First-principles data

r²SCAN + one-dimensional multiphonon theory with HSE06 coupling predicts that the complex formed by F on the O site and an O vacancy (FO–VO) in α-Al2O3 (#167) (net spin 1 μB at charge 0 and 0 μB at charge -1) (remark: such values missed their lab check badly, and real capture can be far faster) has a direct multiphonon capture cross-section at 300 K (electron capture at charge 0) of 3.4e-16 cm².
DD-r²SCAN + one-dimensional multiphonon theory with HSE06 coupling gives the complex formed by a Ga vacancy and a F interstitial (V_Ga–F_i) in GaN (net spin 1 μB at charge +1 and 2 μB at charge 0) (remark: the spin is unsure; may be a broken-symmetry spin state; the same atoms are lower as another defect; such values missed their lab check badly, and real capture can be far faster) a direct multiphonon capture cross-section at 300 K (hole capture at charge 0) of 2.4e-17 cm².
r²SCAN + one-dimensional multiphonon theory with HSE06 coupling predicts that the complex formed by Ba on the Hf site and an O vacancy (BaHf–VO) in m-HfO2 (on the O site with 3 Hf neighbours at a mean 2.08 Å, net spin 0 μB at charge 0 and 1 μB at charge -1) (remark: such values missed their lab check badly, and real capture can be far faster) has a direct multiphonon capture cross-section at 300 K (electron capture at charge 0) of 8.2e-16 cm².
HSE06 + one-dimensional multiphonon theory predicts that C on the B site (CB) in zincblende BN (net spin 1 μB at charge 0 and 0 μB at charge -1) (remark: one charge is never the lowest (negative U); near or past the s-wave limit, so it only shows fast capture; such values missed their lab check badly, and real capture can be far faster) has a direct multiphonon capture cross-section at 300 K (electron capture at charge 0) of 4.3e-14 cm², a direct multiphonon capture cross-section at 150 K (electron capture at charge 0) of 6e-14 cm², a direct multiphonon capture cross-section at 450 K (electron capture at charge 0) of 3.7e-14 cm², a direct multiphonon capture coefficient at 300 K (electron capture at charge 0) of 7.9e-07 cm³/s and an activation energy of the capture cross-section near 300 K (electron capture at charge 0) of -0.01 eV.
DD-r²SCAN + one-dimensional multiphonon theory with HSE06 coupling gives N on C's site next to a vacancy of Si in 4H-SiC (P63mc) (on the hexagonal site of C and the quasi-cubic site of Si, net spin 1 μB at charge -2 and 0 μB at charge -3) (remark: such values missed their lab check badly, and real capture can be far faster) a direct multiphonon capture cross-section at 300 K (electron capture at charge -2) of 5.4e-20 cm².
r²SCAN + one-dimensional multiphonon theory with HSE06 coupling gives the complex formed by a H interstitial and a native O interstitial (H_i–O_i) in c-In2O3 (net spin 1 μB at charge 0 and 0 μB at charge -1) (remark: one charge is never the lowest (negative U); the host also self-traps holes; from an extrapolated curve; near or past the s-wave limit, so it only shows fast capture; such values missed their lab check badly, and real capture can be far faster) a direct multiphonon capture cross-section at 300 K (hole capture at charge -1) of 4.1e-13 cm².
HSE06 + one-dimensional multiphonon theory gives the complex formed by Be on the Ga site and an O vacancy (BeGa–VO) in beta-Ga2O3 (#12) (on the Ga site with 6 O neighbours at a mean 2.00 Å and the O site with 3 Ga neighbours at a mean 1.87 Å, net spin 1 μB at charge 0 and 0 μB at charge -1, in a metastable form at charge 0) (remark: one charge is never the lowest (negative U); such values missed their lab check badly, and real capture can be far faster) a direct multiphonon capture cross-section at 300 K (electron capture at charge 0) of 5.5e-14 cm², a direct multiphonon capture cross-section at 150 K (electron capture at charge 0) of 5.6e-14 cm², a direct multiphonon capture cross-section at 450 K (electron capture at charge 0) of 5.4e-14 cm², a direct multiphonon capture coefficient at 300 K (electron capture at charge 0) of 1.2e-06 cm³/s and an activation energy of the capture cross-section near 300 K (electron capture at charge 0) of 0.00 eV.